First-principles data

| Crystal | Symmetry | Theory | Density [g cm⁻³] | Energy relative to the most stable decomposition products [meV/atom] | E_coh [eV per atom] |
|---|---|---|---|---|---|
| BaLuAuSe₃ | #63 | DFT (r2SCAN) | 7.84 | 50 | 4.57 |
| Bi₂OF₄ | #63 | r2SCAN+rVV10 | 8.24 | 138 | 3.90 |